Sr3Sc4O9 [R3, no. 146] / RS-DDH / calculated smallest direct gap 5.820 eV
GaS [Fmm2] / HSE06+D3 / calculated smallest direct gap 2.872 eV [observed: GaS (P63/mmc): smallest direct gap = 2.8 eV (298 K, approximate one-photon absorption edge)]
Ba2AgO2F [R-3m, no. 166] / DD-r²SCANH / calculated smallest direct gap 5.186 eV
ZrSi3C4 [R3m, no. 160], with the lattice vectors of TiSi3C4 / HSE / calculated smallest direct gap 1.743 eV
AgHg2AlSe2S2 [Cm] / evGW0@r²SCAN / calculated smallest direct gap 0.982 eV
Li2CdSnTe4 [I-42m] / HSE / calculated smallest direct gap 1.615 eV / hole eff. mass (directional harmonic avg.) 0.366 m₀
Cd5PbS4Se2 [P3m1, no. 156] / B3PW91 / calculated smallest direct gap 2.178 eV
Hf3Ge3N8 [R-3m, no. 166], -1.5% equibiaxial strain in (11-20) / OFR2 / calculated smallest direct gap 1.700 eV
2H-SnS2 [P-3m1], -3% uniaxial strain along [1-100], other dimensions held / HSE06+D3(BJ) / calculated smallest direct gap 2.787 eV [observed: unstrained SnS2 (CdI2 type (C6), P-3m1): smallest direct gap = 2.88 eV (direct transition, optical absorption)]
CaSiN2 (calcium silicon nitride) [I-42d, no. 122] / mTASK / calculated smallest direct gap 5.828 eV [observed: CaSiN2 (orthorhombic, Pbca): optical gap = 4.16 eV (approximate value, diffuse reflection spectrum)]
GeSi5 [Imm2, no. 44] / LDA / calculated smallest direct gap 0.938 eV
RbAu3Si [R3m, no. 160], biaxially strained by +1.5% in the (11-20) plane, cell otherwise fixed / HSE / calculated smallest direct gap 0.358 eV / strain energy 4.273 meV atom⁻¹ / average in-plane stress (tensile positive) 1.851 GPa